Computed values

At the r2SCAN level, the magnesium sulfide MgS (space group P42/mnm, #136) shows a density of 1.98 g/cm^3, an energy relative to competing phases of 51 meV atom⁻¹ and an E_coh per atom of 3.96 eV/atom. Measurements on MgS (Fm-3m) find a cohesive energy of 739 kJ/mol (heats of formation). Measurements on MgS (cubic, Fm-3m) find a density of 2.68 g/cm³ (theoretical density).
According to PBEsol, WC-type MoN (space group P-6m2) has a density of 9.22 g/cm^3, an energy relative to competing phases of 111 meV atom⁻¹ and a D(EF) of 0.53 per eV per atom. Measurements on MoN (phase not stated) find a density of 9180 kg/m³, or 9.18 g/cm³.
At the r2SCAN+U level, the magnesium molybdenum oxide MgMoO4 (space group P21/m, #11) shows a density of 3.88 g/cm^3 and an energy relative to competing phases of 14 meV atom⁻¹.
According to r2SCAN, Li10Au3Ge3Te2 (space group R3m) has a density of 5.97 g/cm^3, an energy relative to competing phases of 58 meV atom⁻¹, an E_coh per atom of 3.02 eV/atom and a D(EF) of 0.21 per eV per atom.
At the r2SCAN level, Cu2B2Se3S (space group C2, #5) shows a density of 5.37 g/cm^3, an energy relative to competing phases of 43 meV atom⁻¹ and an E_coh per atom of 4.08 eV/atom.
According to r2SCAN+rVV10, the yttrium indium nitride YIn11N12 (space group Cm, #8) has a density of 6.72 g/cm^3, an energy relative to competing phases of 28 meV atom⁻¹ and an E_coh per atom of 4.07 eV/atom.
At the rev-vdW-DF2 level, the lithium tin germanide Li3SnGe2 (space group Cmmm, #65) shows a density of 4.53 g/cm^3, an energy relative to competing phases of 23 meV atom⁻¹ and a D(EF) of 0.31 per eV per atom.
According to r2SCAN+rVV10, AgSbTe3 (space group R-3m, #166) has a density of 7.11 g/cm^3, an energy relative to competing phases of 72 meV atom⁻¹, an E_coh per atom of 2.71 eV/atom and a D(EF) of 0.46 per eV per atom.
According to r2SCAN+rVV10, the gallium antimonide GaSb has a density of 5.58 g/cm^3, an energy relative to competing phases of -204 meV atom⁻¹ and an E_coh per atom of 3.11 eV/atom. Measurements on it find a density of 5.614 g/cm³ (zincblende) and a cohesive energy of 2.96 eV per atom (heats of formation).
According to PBE0, Ra16Lu8Ta7NbO48 (space group Fm-3m) has a density of 9.79 g/cm^3 and an energy relative to competing phases of 0 meV atom⁻¹.
According to r2SCAN, Sr2LaNb4SbO8 (space group P21/m, #11) has a density of 6.23 g/cm^3, an energy relative to competing phases of 55 meV atom⁻¹ and an E_coh per atom of 6.34 eV/atom.
According to r2SCAN, ZnSbAs (space group P41212, #92) has a density of 5.38 g/cm^3 and an E_coh per atom of 2.42 eV/atom.
According to r2SCAN, the hafnium zirconium oxide Hf3ZrO8 (space group I-42m, #121) has a density of 9.37 g/cm^3, an energy relative to competing phases of 43 meV atom⁻¹ and an E_coh per atom of 7.70 eV/atom.
According to r2SCAN, Y2O2(CO3) (space group Cmcm, #63) has a density of 4.62 g/cm^3, an energy relative to competing phases of 32 meV atom⁻¹ and an E_coh per atom of 6.82 eV/atom.
At the r2SCAN+rVV10 level, the thallium samarium chloride Tl2SmCl5 (space group Pnma, #62) shows a density of 5.57 g/cm^3 and an energy relative to competing phases of -37 meV atom⁻¹.
At the r2SCAN+rVV10 level, Na6Tl(N3)7 (space group R-3, #148) shows a density of 2.57 g/cm^3, an energy relative to competing phases of 62 meV atom⁻¹ and an E_coh per atom of 4.02 eV/atom.